First-principles data

| crystal | symmetry | case | method | remark | result |
|---|---|---|---|---|---|
| TiWCN | P3m1 | substitutional Zr on the Ti site (Zr(Ti)), 11.1% Zr doping | PBEsol | - | a 2.898 Å; unit-cell parameter c 5.585 Å; average nearest-neighbor distance at the 6-coordinate dopant site 2.247 Å; relative change in mean atomic volume 1.280 % |
| BiSb3S3Te3 | Cm | sheet, 1 layer | LDA | doubtful | E_vac − E_CBM 5.27 eV |
| TaNb₅N₆ | P-6m2 | - | r2SCAN | - | density of states N(E) averaged over approximately EF ± 0.4 eV 0.111 states/eV per atom |
| As₂S₃ | - | free-standing 2D crystal | PBE | doubtful | a 4.588 Å |
| rock-salt InP | Fm-3m | neutral In vacancy, 32-atom cell, In-rich | r2SCAN | - | E_f 2.31 eV |
| Hg₆SeTe₅ | Cm | (0 1 0) face, t_film = 13.7 Å | LDA | - | ionisation energy 5.05 eV |
| LaB₆ | Pm-3m | neutral interstitial O (Oᵢ), supercell size: 28 atoms, chemical potential limit: B-rich | PBE | doubtful: it includes the strain energy of another functional's geometry | E_f 0.66 eV |
| SrIn₂P₂ | P6₃/mmc | - | HSE06@PBE | - | calculated maximum bandgap in the neighbourhood of the Fermi energy 0.813 eV; calculated gap between the highest occupied and lowest unoccupied levels 0.813 eV |
| WMoSe₄ | C2/m | free-standing 2D crystal, 2L | PBE+D3(BJ) | - | E_vac − E_CBM 3.84 eV |
| monoclinic KO₃Cl | - | (0 1 0) face, t_film = 11.2 Å | PBE+D3 | - | E_vac − E_CBM 2.04 eV |
| SnGeSe₂ | Pmc2₁ | - | LDA | doubtful: it includes the strain energy of another functional's geometry | ΔHf -0.30 eV per atom |
| CsKPdBr₄ | Pmmm | neutral Pd vacancy (V(Pd)), supercell size: 28 atoms | r2SCAN | - | total spin magnetic moment of the cell 2 μ_B; max. atomic spin moment ms 0.403 μ_B |
| TaNbC₂ | C2/m | (0 1 0) face, t_film = 4.7 Å | PBEsol | - | density of states N(E) averaged over approximately EF ± 0.2 eV 0.620 states/eV per atom |
| ScGaN₂ | R-3m | (10-10) face, t_film = 4.5 Å | PBEsol | - | ionisation energy 3.05 eV |
| GaAlNP | R3m | (11-20) face, t_film = 8.7 Å | PBE+D3(BJ) | - | E_vac − E_CBM 4.37 eV |
| Cd₂Hg₃Te₅ | R3m | - | PBEsol | - | ΔHf -0.23 eV per atom |